Simulation summary

r²SCAN with semicore states predicts that an O atom (bonded to 2 In, 1 Ga and 1 Zn at 1.93 to 2.20 Å) in InGaZnO$_4$ in the amorphous phase (no defects, quench #7) (remark: such values missed their lab check; a learned potential made the glass) has a NQCC C_Q for ¹⁷O of 2.70 MHz.